Compound & Case & Functional & Remark & Change on doping in the vacuum-level step (face with the higher vacuum level before doping minus face with the lower vacuum level before doping) [eV] \\
\hline
slab model of the monoclinic Hf$_{0.5}$Zr$_{0.5}$O$_{2}$ (-111) surface (P21/c, free-standing, 6 cation layers) & Hf and Zr in alternate planes, with 2 H2O taken up on each face, doped with 1 La for Hf and 1 interstitial H per 44 Å² cell, dopants in the outermost cation layer at the face with the higher vacuum level before doping & r²SCAN on r²SCAN+rVV10 geometries & not checked against measurements; sensitive to the arrangement of H & -0.22 \\